First-principles data

| Crystal | Symmetry | Theory | Remark | Result |
|---|---|---|---|---|
| KAcS2 | R-3m | r2SCAN | - | net magnetization 0.00 μB/atom |
| Fe3CoRh4 | Im-3m, no. 229 | r2SCAN | - | density ρ 9.95 g/cm³; energy relative to competing phases 4 meV atom⁻¹; cohesive energy 5.24 eV/atom; electronic DOS g(E_F) 0.54 per eV per atom |
| KPb2V3O12 | R-3c, no. 167 | r²SCAN+U | - | net magnetization 0.00 μB/atom |
| (10-10)-oriented W2Be3Si surface | P6_3/mmc, no. 194 | r2SCAN | - | surface energy σ 2.56 J m-2 |
| Pd15CuBeBi7 | P1 | r2SCAN | metallic, and in good metals electrons carry most of the heat | Debye sound velocity 1.49 km s⁻¹; maximum sound velocity over all directions 3.97 km s⁻¹; minimum sound velocity over all directions 0.97 km s⁻¹; longitudinal acoustic impedance of the polycrystalline aggregate 41.4 MRayl; Cahill minimum thermal conductivity κ_min at room temperature 0.47 W/m·K |
| MgTi4N5 | Immm, no. 71 | r2SCAN | - | density ρ 4.99 g/cm³; energy relative to competing phases 7 meV atom⁻¹; cohesive energy 6.24 eV/atom; electronic DOS g(E_F) 0.30 per eV per atom |
| Ac3CuSiSe7 | P63 | an optimally tuned hybrid (PBE-based, with a spin-orbit correction) | - | calculated lowest direct band gap minus fundamental band gap from the optimally tuned hybrid 0.23 eV |
| CdIn4As4S | R3m | r²SCAN+rVV10 | - | bulk modulus K 60 GPa |